the (100) LaAg3Al surface [I4mm] (8.6 Å thick film) was studied in LDA, where its E_vac − E_F equals 3.86 eV. The (110) surface of Fe3Co2Pt4Ni [Pmm2] (4.3 Å film) was studied in HSE12s, where its E_vac − E_F equals 4.73 eV. The (110) surface of Hf2Nb2CN3 [P2/m] (5.3 Å film) was studied in HSE06, where its E_vac − E_F equals 3.70 eV. Within rVV10, neutral Sn on the Pb site (site 1 of 2) in Pb4SnS5 [C2/m] (30-atom host supercell) is found to have an average outward displacement of the defect's nearest neighbors of -0.042 Å and a displacement d_max of the most displaced host atom of 0.054 Å. RbLiTe [P4/nmm] was studied in DD-PBE0, where its calculated bandgap energy equals 3.71 eV. Within PET-OMat-S (machine-learned potential), the (010) CrIrNi surface [P2_1/m] (6.2 Å thick film) is found to have a surface energy σ of 2.46 J/m^2. Within r2SCAN, neutral Cu on the Sc site in ScCu4P2 [P4_2/mnm] (28 atoms per supercell, pure elements as reference) is found to have an E_f of 3.71 eV. Within r2SCAN, FePd2Pt2 [Cm] is found to have a volume of 14.7 Å3/atom. Sc4InC2S [P-6m2] was studied in HISS, where its near-Fermi-level density of states (DOS, window half-width ≈ 0.4 eV) equals 0.125 states/eV per atom. The (010) surface of Cr2B [Fddd] (7.3 Å film) was studied in HSE06, where its near-Fermi-level density of states (DOS, window half-width ≈ 0.2 eV) equals 0.545 states/eV per atom. Cu4AlInS6 [Cm] was studied in r2SCAN, where its formation enthalpy equals -0.65 eV/atom. Zn substituting for Pd in Rh2Pd [P-3m1] (1 in 9) was studied in r2SCAN+SOC, where its near-Fermi-level density of states (DOS, window half-width ≈ 0.4 eV) equals 1.413 states/eV per atom.